First-principles data

LDA gives ZrTiSi2 (zirconium titanium silicide) [Pmn2_1] a density of states within about 0.2 eV of the Fermi level of 0.282 states/eV per atom.
PBEsol gives Pd2GeSi [Pmn2_1] a density of states within about 0.2 eV of the Fermi level of 0.288 states/eV per atom.